DFT results

Compound & Symmetry & System & Theory & Remark & Result & lab value \\
\hline
Bi$_3$AlGa$_2$ & P3m1, No. 156 & neutral bismuth on the gallium site (site 2 of 2), relative to the pure elements, supercell of 24 atoms & GGA-PBE & - & ΔE$_f$ 0.97 eV & - \\
LiInSe2 & Pna21 & (010) surface, 4.3 Å film & PBE+D3 & doubtful: it includes the strain energy of another functional's geometry & surface energy 0.46 J/m^2 & - \\
2H-WTe2 & P63/mmc & sheet, 1 layer & GGA-PBE & - & ionisation energy 4.68 eV & - \\
monoclinic ordered Ge$_{0.4}$Si$_{0.6}$(100) surface & C2/m & 9.8 Å thick hydrogen-passivated film & RPBE & - & ionisation energy 4.48 eV & - \\
Ga2Al2PAs3 & Amm2 & - & PBE+D3 & - & volume 22.9 Å3/atom & - \\
rhombohedral W$_3$Mn & R$\bar{3}$m & - & DFT-LDA & - & unit-cell edge length a 8.626 Å; lattice parameter c 2.667 Å; theoretical density 17.58 g/cm3; average nearest-neighbor distance 2.644 Å; smallest interatomic separation 2.644 Å & - \\
hexagonal MoRu(11$\bar{2}$0) surface & P$\bar{6}$m2 & film 8.3 angstroms in thickness & DFT-LDA & doubtful: it includes the strain energy of another functional's geometry & surface energy 3.07 J/m^2 & - \\
BiSbSeTe2 & - & Cd substituting for Bi in a sheet, 1 in 4 & HSEsol & doubtful & vacuum work function 5.42 eV & - \\
CdHgZn3S5 & R3m & - & rev-vdW-DF2 & - & conduction-band effective mass 0.11 mₑ & - \\
RuCuAl4 & P4/mmm & (101) surface, 13.4 Å film & DFT-LDA & doubtful & electronic density of states near the Fermi level (within about 0.2 eV) 0.425 states/eV per atom & - \\
orthorhombic Ti$_8$CN$_3$ & C222 & - & AM05 & doubtful: it includes the strain energy of another functional's geometry & formation energy from the elements -1.32 eV per atom & - \\
trigonal ordered Mg$_{0.5}$Zn$_{0.5}$O(11$\bar{2}$0) surface & P3m1 & film 8.2 angstroms in thickness & optB86b-vdW & - & ionisation energy 5.89 eV & - \\
tetragonal CaNi$_2$P$_2$(100) surface & I4/mmm & film 3.9 angstroms in thickness & GGA-PBE & - & electronic density of states near the Fermi level (within about 0.2 eV) 0.301 states/eV per atom & - \\
WZ indium phosphide(11$\bar{2}$0) surface & - & film 8.4 angstroms in thickness & PBE+D4 & - & surface energy 0.73 J/m^2 & InP (F-43m): surface energy 0.86 J/m² ((110) face, fracture surface energy) \\
rhombohedral ordered K$_2$Se$_{0.5}$Te$_{0.5}$ & R$\bar{3}$m & - & MACE-MPA-0 (machine-learned potential) & without LO-TO splitting & top zone-centre optical mode 125 cm-1 & - \\
tetragonal K$_3$NbO$_8$ & I$\bar{4}$2m & - & HSEsol & - & calculated largest energy gap near the Fermi level 4.503 eV; calculated HOMO-LUMO energy gap ΔE$_{HL}$ 4.503 eV & - \\